Calculated properties

Task: estimate the r2SCAN+U result for the (110) surface plane of cubic FeF3 (space group Pm-3m) (top layer half a layer of FeF, then 2 F, from the bulk band edges).
Answer: E_vac − E_CBM 6.54 eV

Q: What does r2SCAN meta-GGA give for the (11-20) surface plane of NiSc7Cl12 (space group R-3) (top layer Cl, then Cl and Cl, from the bulk band edges)?
A: The E_vac − E_CBM is 3.59 eV.

Q: What does HSE06 hybrid DFT give for the (10-14) surface of NaLuS2 (space group R-3m) (ending in S over NaLu, from the bulk band edges)?
A: The E_vac − E_CBM is 2.51 eV.

Task: estimate the r2SCAN meta-GGA result for the (01-12) surface plane of Al2(CN2)3 (space group R-3c) (top layer N, then C, from the bulk band edges).
Answer: E_vac − E_CBM 3.70 eV